DFT results

CuZr2 in I4/mmm, tetragonal by GGA-PBE -> DOS within ~0.2 eV of E_F 0.599 states/eV per atom, mean Fermi velocity ⟨v_F⟩ 3.998 10⁵ m/s
Pt3Pd2Ni2 in R3m, rhombohedral by GGA-PBEsol -> DOS within ~0.2 eV of E_F 1.688 states/eV per atom, spin polarisation near the Fermi level -47.01 %, highest spin magnetic moment among all atomic sites 0.866 μ_B
WTaN2 in P3m1, trigonal, on the lattice of WMoN2 by GGA-PBE -> DOS within ~0.2 eV of E_F 0.753 states/eV per atom
Ti3Ga in P63/mmc, hexagonal, on the lattice of Ti3Sn by WC (remark: doubtful) -> DOS within ~0.2 eV of E_F 0.879 states/eV per atom
half-Heusler DyPtBi, +0.5% biaxial strain in the (001) plane by AM05+U (remark: doubtful: the cells may be in different spin or electronic states, so their differences needn't come from the stated change) -> DOS within ~0.2 eV of E_F 0.087 states/eV per atom, spin polarisation near the Fermi level -26.91 %, highest spin magnetic moment among all atomic sites 4.968 μ_B
Sc3CoBC3 in Cm, monoclinic, +1.5% uniaxial strain along [100], other dimensions held by GGA-PBE -> DOS within ~0.2 eV of E_F 0.432 states/eV per atom, strain-induced change in total energy 2.189 meV/atom, tension-positive uniaxial stress 4.288 GPa
NbW3CrN5 in P3m1, trigonal by PW91 -> DOS within ~0.2 eV of E_F 0.597 states/eV per atom, spin polarisation near the Fermi level 19.40 %
C15 ZrV2, -1.2% biaxial strain in the (001) plane by r²SCAN -> DOS within ~0.2 eV of E_F 2.043 states/eV per atom, strain-induced change in total energy -0.064 meV/atom, average in-plane stress (tensile positive) 0.085 GPa
PbZnTe2 in R-3m, rhombohedral, on the lattice of CdZnTe2 by WC -> DOS within ~0.2 eV of E_F 0.230 states/eV per atom, mean Fermi velocity ⟨v_F⟩ 6.559 10⁵ m/s
rammelsbergite (nickel diarsenide), +2.4% biaxial strain in the (001) plane, other dimensions held by rev-vdW-DF2 -> DOS within ~0.2 eV of E_F 0.441 states/eV per atom, strain-induced change in total energy 15.38 meV/atom, average in-plane stress (tensile positive) 5.652 GPa
InAuO in Cmme, orthorhombic, at 6 GPa by r²SCAN -> DOS within ~0.2 eV of E_F 0.105 states/eV per atom
PtPdSi2 in Pmc21, -2% uniaxial strain along [001] by GGA-PBEsol -> DOS within ~0.2 eV of E_F 0.242 states/eV per atom, strain-induced change in total energy 3.932 meV/atom, tension-positive uniaxial stress -4.162 GPa